Calculated properties

| Compound | Symmetry | System | Functional | Remark | Result |
|---|---|---|---|---|---|
| clean Cu2O(111) surface | - | ordered monolayer of the carboxylic acid C7H5F9O2 (R-COOH → RCOO* + H*, R = 1H,1H,2H,2H-perfluorohexyl, H* on a surface anion), molecules packed at 2.15 per nm², 2 to a cell | rev-vdW-DF2 | a non-stoichiometric surface may be more stable; protons moved, so the layer isn't quite the equation's product; includes a rearrangement of the surface | number of gauche bonds in the tails 0 per cell; mean number of bonds to the surface 1 per molecule; mean bond length from the molecule's O to the surface's Cu 1.85 Å |
| ruthenium monoaluminide | Pm-3m, #221 | vacancy-mediated Ti diffusion, Al-site substitutional–vacancy pair, vacancy also on the Al site | RPBE on r2SCAN geometries | not checked against measurements; activation energies built on it missed their lab check | migration barrier (in all three dimensions) 3.09 eV; top of the highest hop in which the guest moves (above the lowest guest-vacancy pair) 3.09 eV |
| ZrO2 in the polar orthorhombic phase (space group Pca2_1, No. 29) with uncompensated V_O on 3.12% of O sites | - | monodomain (001) epilayer, biaxial strain ε_∥ = -2%, Zr32O62 cell, longest lattice axis as 1, direction of P from the fluorite parent as 3 | LDA | not checked against measurements | elastic constant C44 88 GPa; elastic constant C55 102 GPa; elastic constant C66 147 GPa |
| Ga-Zn-O in the amorphous phase (Ga:Zn at. ratio 1:5) | - | O atom (bonded to 4 Zn; 3.53 Å from the defect) at an O vacancy (charge +2; the missing O was bonded to 4 Zn; nearest metals Zn at 2.4 Å, Zn at 2.5 Å, Zn at 2.5 Å, Zn at 2.7 Å and Zn at 3.6 Å) | r2SCAN | such values missed their lab check; a learned potential made the glass | quadrupole coupling C_Q of ¹⁷O 2.55 MHz; field-gradient asymmetry η 0.54 |
| reaction PBr2(g) + e⁻ → PBr⁻(g) + Br(g) | - | - | CCSD(T)//ωB97X-D3(BJ) | not checked against measurements | thermochemical threshold energy at 0 K 1.30 eV |
| Al(O2CH)3 → Al(O2CH)2 + O2CH (gas phase) | - | - | B2GP-PLYP-D3(BJ)//ωB97X-D3(BJ) | not checked against measurements | bond dissociation energy at 0 K 6.13 eV |
| AlH2(Me-amd) adsorbed on Rh(111) | - | Me-amd: N,N'-dimethylacetamidinate | detailed balance with unit sticking on RPBE//rev-vdW-DF2 | the same calculation in rev-vdW-DF2 missed its lab check on binding energies; a bond is so stretched that an adsorbate may be little more than its pieces; some starts fell apart, so it may be short-lived | log10 of the desorption rate constant in s⁻¹ (200 °C) -10.4; log10 of the desorption rate constant in s⁻¹ (300 °C) -5.7; log10 of the desorption rate constant in s⁻¹ (400 °C) -2.4 |
| NH2/NH-terminated amorphous Si3N4 (4.3 NH2/nm², 4.3 NH/nm²) | - | reaction C2F3O2* + H2O → CF3COOH + OH* at a full inhibitor layer of CF3COOH (bound by CF3COOH + NH2* → C2O2F3* + NH3; 3.4 per nm²), slab cell with a surface area of 1.16 nm² | rev-vdW-DF2//r2SCAN+rVV10 | r2SCAN+rVV10 missed its lab check on layers' densities and losses; its edge-sharing tetrahedra may be unusually reactive; one patch of a glass that a learned potential made; the slab has a lower form | reaction energy (from the separated reactants to the adsorbed products) -0.77 eV; reaction energy (from the separated reactants to the separated products) -0.06 eV; desorption energy of the gaseous product 0.71 eV |
| Cu_ad on fcc Cu(110) | - | without surface reconstruction | RPBE | the same calculation in r2SCAN missed its lab check | migration barrier (along [-110]) 0.27 eV; activation energy of diffusion, formation plus migration (along [-110]) 0.57 eV; migration barrier (across [-110]) 0.31 eV; activation energy of diffusion, formation plus migration (across [-110]) 0.61 eV |
| CH3N(C)CH2(ads) → CH3N(C)CH(ads) + H(ads) on the W(110) surface | - | - | rev-vdW-DF2 | this method missed its lab check | activation barrier from the adsorbed reactant 0.45 eV |
| clean InN(0001) with N adatoms | - | reaction 2 N (adatoms) → N2(g) (desorption of a group V dimer) at two adatoms in neighbouring hollows (bare N and bare N), not counting the cost of moving one adatom there from the 2×2 pattern, 1.30 nm² cell | transition-state theory on rev-vdW-DF2//r2SCAN+rVV10 | not checked against measurements; a spin crossing wasn't calculated | log10 of the rate constant of crossing the barrier in s⁻¹ (400 °C) 1.6; log10 of the rate constant of crossing the barrier in s⁻¹ (550 °C) 3.8; log10 of the rate constant of crossing the barrier in s⁻¹ (700 °C) 5.4 |
| aqueous cleavage of the Ge-Si bond of Ge(OSiH3)(SiH3)2-SiH3 (a cluster model of SiGe under its native oxide) by F⁻ | - | 1 M etchant, 3 more waters treated explicitly, associative channel | ωB97M-V/C-PCM//B3LYP-D4 | this method missed its lab check; ωB97M-V's barriers for Ge and SiGe are far above those from measured etch rates | Gibbs energy barrier at 25 °C (largest rise from the reactants or any minimum reached first) 137.0 kJ/mol; log10 of the Eyring rate per bond in s⁻¹ (25 °C, 1 mol/L of etchant) -11.2 |